First-principles data

HSE06 hybrid DFT predicts that Y substituting for Hf near the a-HfO2/a-InGaZn4O7 interface (interface 1, depth 0.7 Å into a-HfO2, 5 oxygen neighbors) (remark: one site in one model; a metastable level; this method missed its lab check) has a transition level above valence band of amorphous InGaZn4O7 (0/-1) of 1.59 eV, a transition level below conduction band of amorphous InGaZn4O7 (0/-1) of 0.88 eV, a transition level above valence band of amorphous HfO2 (0/-1) of 1.32 eV and a transition level below conduction band of amorphous HfO2 (0/-1) of 4.24 eV.